Computed values

a single Ru adatom on Cu(111) with Ta in a quarter of its top layer
functional: r²SCAN+rVV10
remark: not checked against measurements; the adatom is metastable, as it's lower once it enters or rearranges the surface; it may sink or react before it hops; the added element's arrangement is assumed
hopping diffusion barrier in the easiest direction: 0.400 eV
barrier for exchange with a surface atom: 0.385 eV